Computed values

Q: What does PBEsol ΔSCF on r2SCAN+rVV10 geometries give for a surface Hf atom (bonded to 6 O, and to O of the adsorbate; 1.7 Å below the adsorbate-free surface's top heavy atom) beside the adsorbed product of the step O-H* + O-Hf(OtBu)3* → (O)2Hf(OtBu)2* + tBuOH (earlier: Hf(OtBu)4 binds at O-H and loses OtBu as tBuOH) on surface-hydroxylated m-HfO<sub>2</sub>(-111) (2.3 OH_t and 2.3 OH_br per nm²) (θ = 0.76 nm⁻²) (remark: its lab check passed, but had no case like this; the product may have lower forms; less sure for a transition metal in a compound)?
A: The Hf 4f7/2 CLS relative to the substrate component is 0.23 eV.

Q: What does rev-vdW-DF2 give for W(CH<sub>3</sub>) on Si-terminated tetragonal WSi<sub>2</sub>(112) with 4.8 CH nm⁻² preadsorbed (surface cell area 1.24 nm²) (remark: this method missed its lab check on clean surfaces; the surface itself rearranges)?
A: The E<sub>f</sub> [reference phases: W(s), CH<sub>4</sub>(g), H<sub>2</sub>(g)] is 0.87 eV and the coverage-induced change in adsorption energy from the clean surface (positive if weaker) is -0.12 eV.

Q: What does r2SCAN give for interstitial H in non-crystalline Sn-Zn oxide of metal ratio Sn:Zn = 2:1 (charge +1 (hydroxyl), O–Zn bond length 2.04 Å, O–Sn 2.19 and 2.23 Å, H to next O 1.46 Å) (remark: a learned potential made the glass; this method's wavenumbers just missed their lab check)?
A: The harmonic O-H stretching frequency is 2491 1/cm, the d_O-H is 1.029 Å and the Bader atomic charge of H is 0.63 e.

Task: estimate the r2SCAN on r2SCAN+rVV10 geometries result for reacted WCl6 (split into Cl4W (on N and Ti) and 2 × Cl (on Ti)) on clean TiN(100) slab (θ = 0.86 nm⁻²) (remark: other products may be lower).
Answer: work function Φ of the adsorbate/substrate system 4.76 eV